Simulation summary

According to a dielectric-dependent hybrid with spin–orbit coupling, a SrZrₓHf₁₋ₓO₃ (x = 0.75)/strontium zirconate heterostructure, coherently strained to (001)-oriented SrZrO₃ has a hole barrier from the first layer into the second of -0.002 eV, a calculated first layer's gap of 6.027 eV and a calculated second layer's gap of 5.925 eV.
According to r2SCAN+rVV10, a Pt₃Te₄(0001) (R-3m)/tellurium(10-10) (P3₁21) stack (remark: this method failed a lab check: work of separation) has a work of separation of 0.32 J/m².
According to r2SCAN+rVV10, bilayer ScCl3 has a work of separation of 0.165 J/m², a shear stiffness of 9.8 GPa/nm and a gap between the layers' outermost nuclei of 3.055 Å.
At the r2SCAN+rVV10 level, Cu(111) on W2C(111) (ζ-Fe2N structure) shows a work of separation of 3.11 J/m², a work of adhesion (at most twice the metal's surface energy) of 3.11 J/m², a contact angle of 47 degrees and a spacing of 1.63 Å.
At the r2SCAN+rVV10 level, a bismuth(0001)/palladium silicide (10−11) (Fe2P type) stack shows a work of separation of 1.10 J/m², a contact angle of 0 degrees and a spacing of 1.89 Å.
At the r2SCAN with HSE06 band edges level, a crystalline nickel gate on a-HfO₂ (remark: a learned potential made the glass; doubtful) shows a hole barrier of 3.555 eV.
According to r2SCAN+rVV10 with HSE06 band edges, a potassium iodide (100) (Fm-3m)/magnesium germanium phosphide (100) (I-42d) heterostructure has a valence offset (film less substrate) of -1.69 eV and a conduction offset (film less substrate) of 0.94 eV.
According to HSE06 hybrid DFT, a beryllium telluride (110) (F-43m)/copper gallium diselenide (110) (I-42d) heterostructure (remark: this method missed its lab check) has a conduction offset (film less substrate) of 1.31 eV.